DFT results

crystal  symmetry  case  method  remark  result
Zn₄P₆ON₁₂  #217  antisite nitrogen on the oxygen sublattice  r2SCAN with HSE06 band edges  further charges may be stable  (0/-) thermodynamic transition level above the valence band edge 0.99 eV; (0/-) thermodynamic transition level below the conduction band edge 3.64 eV
β-niobium monohydride(001)  -  Nb-terminated, with H beneath and, on the other side, H-terminated, with Nb beneath  r²SCAN  -  mean surface excess energy per unit area 2.37 J m⁻²; mean tensile surface stress τ (in-plane average) 3.9 N/m
cristobalite-like GeSe2  I-42d  Ga on Ge's site  r2SCAN+rVV10 with HSE06 band edges  -  unpaired electron number in the q = +1 state 0.00; unpaired electron number in the q = 0 state 1; unpaired electron number in the q = -1 state 0.00
Ge₀.₈₅₇Pb₀.₁₄₃Te  #160  random solid solution  r2SCAN+rVV10  -  formation energy from the elements -0.09 eV per atom